First-principles data

crystal, symmetry, case, method, volume [Å³ per atom]
B₄P₂AsSb, Pmm2, under 20 GPa, GGA-PBEsol, 12
InAlPAs, R3m, at 1 GPa, PET-OMAD-S (machine-learned potential), 24
RbI2, C2/m, -, vdW-DF2, 52
Al₄PtNi, P2/m, -, DFT-LDA, 14
MgZrN2, R-3m, -, GGA-PBEsol, 11
AgCuCdSiTe₄, I4̄, ε_biax = +2% in the (110) plane, mBEEF, 30
Mg₂ZnSSe₂, P3m1, -, r2SCAN+rVV10+SOC, 24
RbTaOBr₄, C2, -, DFT-LDA, 26
WPd₃, I4/mmm, uniaxial [110] strain of +1%, GGA-PBEsol, 15
CaZn₂Al₂, I4/mmm, -, r2SCAN meta-GGA, 19
LiBa4B3N6, Im-3m, -, DFT-LDA, 16
In₃GaAlSb₅, Cm, -, r2SCAN+SOC, 33
Al₂PAs, P4̄m2, under 1 GPa, GFN1-xTB (tight binding), 21
K₂PbF₂Cl₂, I4/mmm, -, SevenNet-l3i5 (machine-learned potential), 28
BaSrW₂O₈, I4̄, -, r2SCAN meta-GGA, 16
FeB-type TiSi, -, ε_biax = +0.8% in the (100) plane, PET-MAD-S 1.6 (machine-learned potential), 15
ZrTi4VN6, R3, -, GGA-PBEsol, 10
Sr₂RuGa, R3m, ε_biax = -0.75% in the (0001) plane, HSE06 hybrid DFT, 33
B1 BaO, -, -, AFQMC, 21
Ta3VW2C3, P3m1, -, rev-vdW-DF2, 13
Ca₂LuS₃, P3̄m1, -, HSE06 hybrid DFT, 22
anti-ThCr2Si2-type La₂BiO₂, -, -, HISS, 23
YNi₂P₂, P3̄m1, -, r2SCAN meta-GGA, 16
MgZnGa, P63/mmc, -, AM05, 17
CdHgSn2Se2, Pm, -, MACE-MPA-0 (machine-learned potential), 30
Cs₂Mg₂Au₂Se₃S, Cm, -, r2SCAN meta-GGA, 30
MgTaIrZn, F4̄3m, -, optPBE-vdW, 16
GaAlN₂, P4̄m2, -, GGA-PBEsol, 11
Ga7P2As3Sb2, R3m, -, r2SCAN meta-GGA, 24
Fr2ZnF5, P4/mmm, -1% uniaxial strain along [110], PET-MAD-S 1.6 (machine-learned potential), 20
SnB₂TiS₆, R3̄, -, HSEsol, 20
Ga₄B₂As₅Sb, P3m1, -, r2SCAN meta-GGA, 20